DFT results

cubic Cu2O (Pn-3m), N dopant on an O site complexed with a N dopant on an O site (NO–NO), charge -1, D2d symmetry, local vibrational mode: the 2nd highest of 3, 2-fold degenerate; RPBE at r2SCAN's lattice (remark: its lab check passed, but had no case like this); harmonic wavenumber 702 cm-1